When substitutional Mo on the Cu site (site 1 of 2) in famatinite-type Cu3SbSe4 (6.67% Mo) is calculated with HSE, the electronic density of states near the Fermi level (within about 0.4 eV) is 0.198 states/eV per atom.

When a (100)-cut slab of Cu5Zn2Al (about 7 Å thick ({110} on the underlying tetragonal axes), with Ga for the outermost Al) is calculated with HSE, the theoretical Eg is 0.00 eV.

We ran PBEsol+DMFT on the tetragonal MnIr4(001) surface [I4/m] (5.7 Å film) (remark: not the ground state) and found that its highest long-lived on-site d-electron moment in the paramagnetic (PM) phase is 3.793 Bohr magnetons and its largest equal-time local magnetic moment of any d shell is 3.915 Bohr magnetons.

When a (100) film of Ti2Pt2In (about 7 Å thick (on the ordered crystal's own axes)) is calculated with GGA-PBEsol, the lattice parameter a is 3.105 Å, the unit-cell parameter b is 7.352 Å, the average nearest-neighbor distance is 2.622 Å and the height difference Δz between the highest and lowest atoms is 5.565 Å.

We ran optPBE-vdW on the (010) surface of CaMg2Rh [Pnma] (11.7 Å film) (remark: doubtful) and found that its electronic density of states near the Fermi level (within about 0.2 eV) is 0.461 states/eV per atom.

When the rhombohedral Au2CuZn4(0001) surface [R-3m] (20.4 Å film) is calculated with HSEsol, the theoretical Eg is 0.00 eV.

We ran HSE on the rhombohedral barium zirconate(11-20) surface [R-3c] (8.9 Å film) and found that its average nearest-neighbor distance is 2.144 Å, its extent of the slab's atomic coordinates along the surface normal is 8.005 Å and its shortest interatomic distance is 1.908 Å.

When the tetragonal K2HgGeSe4(100) surface [I-42m] (11.9 Å film) is calculated with GGA-PBEsol, the E_vac − E_CBM is 3.91 eV.

When substitutional Se on the N site (next to 2 Nb and 4 Zr) in tetragonal Zr2TiNb2N5 [I4mm] (1 in 25) is calculated with GGA-PBEsol, the electronic density of states near the Fermi level (within about 0.4 eV) is 0.423 states/eV per atom.

When SnBi2As2S7 [Cm] is calculated with GGA-PBEsol, the average distance d_avg from Bi to the 6 nearest atoms is 2.888 Å and the average distance d_avg from As to the 6 nearest atoms is 2.592 Å.

We ran GGA-PBEsol on a neutral Hf-site vacancy (site 1 of 2) in monoclinic Hf3Zr2CN4 [C2/m] (30-atom cell) and found that its electronic density of states near the Fermi level (within about 0.4 eV) is 0.235 states/eV per atom.

We ran WC on the (11-20) surface of PtFeO2 [R-3m] (6.9 Å film) and found that its net magnetization is 0.89 Bohr magnetons per atom.